| formula | symmetry | case | functional | calculated band gap [eV] |
|---|---|---|---|---|
| tetragonal CsPb2F5 | I4/mmm | +1.6% uniaxial strain along [100] | optB86b-vdW | 3.7 |